Computed values

Compound & Case & Method & Normal kinetic energy of TiCl at 10.28 fs [eV] & Normal kinetic energy of TiCl at 21.52 fs [eV] & Normal kinetic energy of TiCl at 32.94 fs [eV] & Normal kinetic energy of TiCl at 46.29 fs [eV] & Normal kinetic energy of TiCl at 59.53 fs [eV] & Normal kinetic energy of TiCl at 74.53 fs [eV] \\
\hline
TiN(100) slab, bare before N was replaced by 3 Cl at 2.8 per nm² & recoil ejection of TiCl from the surface, outward-normal kick to the whole TiCl group incl. shared ligands, 1 Ti-N, 3 Ti-Cl and 1 Cl-Ti bonds to the surface, Ti 0.48 Å below the highest atom, 0.71 nm² cell, 0 K, one trajectory, 10.74 eV recoil & r2SCAN molecular dynamics & 9.54 & 8.46 & 7.70 & 6.63 & 5.54 & 4.40 \\